Simulation summary

ullmannite-type IrBiSe, -0.8% [111] uniaxial strain by HSE06 => computed direct band gap 1.643 eV, energy relative to the unstrained structure 0.813 meV/atom, σ (uniaxial, tension positive) -1.484 GPa
molybdenum monoarsenide (Cmcm, #63), at the lattice parameters of NbAs by HSE06 => average DOS within approximately ±0.4 eV of the Fermi level 0.516 states/eV per atom